First-principles data

At the B3LYP-D4/C-PCM level, the aqueous cleavage of the Ge-O bond of Ge(GeH3)3-OH (a cluster model of germanium) by water (associative reaction in pure water with 3 more waters included explicitly) (remark: this method missed its lab check) shows a ΔG at 25 °C from the lower to the upper of the two points defining the ωB97M-V barrier of 100.7 kJ/mol.

At the B3LYP-D4/C-PCM level, the aqueous cleavage of the Zn-O bond of Zn(OH)(H2O)2-OIn(OH)2(H2O) (a cluster model of an oxide of In, Ga, Zn or Sn, such as IGZO or ITO) by H2O2 (keeping its O-O bond) (3 additional explicit H₂O, etchant at 1 mol L⁻¹, path starting with binding of the new group at the metal center) (remark: this method missed its lab check; the metal has fewer neighbors than in many solids, so may react far more easily than its film; the metal may hold too few waters; ωB97M-V's barriers on metals are below measured ones; forms with a further bridge, which can be much lower, were left out) shows a ΔG at 25 °C from the lower to the upper of the two points defining the ωB97M-V barrier of 30.3 kJ/mol.

At the B3LYP-D4/C-PCM level, the aqueous cleavage of the Ti-O bond of Ti(OH)3-OTi(OH)3 (a cluster model of TiO2) by OH⁻ (6 further explicit waters, etchant at 1 mol/L, hydrolysis) (remark: this method missed its lab check; the metal has fewer neighbors than in many solids, so may react far more easily than its film; the metal may hold too few waters; ωB97M-V's barriers on metals are below measured ones; forms with a further bridge, which can be much lower, were left out) shows a ΔG at 25 °C from the lower to the upper of the two points defining the ωB97M-V barrier of 44.9 kJ/mol.

According to B3LYP-D4/C-PCM, the wet-etch step in which NH3 in water breaks the Si-O bond of the SiO2 cluster model SiF3-OSiH3 (3 additional explicit H₂O, etchant at 1 mol L⁻¹, associative reaction path) (remark: this method missed its lab check; another of the molecules may react from a side branch more easily) has a ΔG at 25 °C from the lower to the upper of the two points defining the ωB97M-V barrier of 35.7 kJ/mol.

According to B3LYP-D4/C-PCM, the aqueous cleavage of the Si-C bond of Si(OH)3-CH3 (a cluster model of a low-k organosilicate) by HF2⁻ (4 further explicit waters, etchant at 1 mol/L, associative path) (remark: this method missed its lab check) has a ΔG at 25 °C from the lower to the upper of the two points defining the ωB97M-V barrier of 177.1 kJ/mol.

According to B3LYP-D4/C-PCM, aqueous Si–Cl bond cleavage in SiCl2(OH)-Cl by H2O with the assistance of HF (3 additional explicit H₂O, etchant at 1 mol L⁻¹, associative reaction path) (remark: this method missed its lab check; another of the molecules may react from a side branch more easily) has a ΔG at 25 °C from the lower to the upper of the two points defining the ωB97M-V barrier of 55.2 kJ/mol.